reaction ScCp3* + H* → ScCp2* + CpH* on Al/Sc-terminated Al3Sc(111) precovered with 6.9 H per nm², 2.03 nm² cell by r²SCAN+rVV10//rev-vdW-DF2 (remark: the same calculation in rev-vdW-DF2 missed its lab check on clean surfaces' barriers; the surface itself rearranges; the search may have missed a lower arrangement of the layer; a lower path, on which other bonds change too, may exist; only an estimate, as no saddle converged) → E_act vs. separately adsorbed reactants 2.20 eV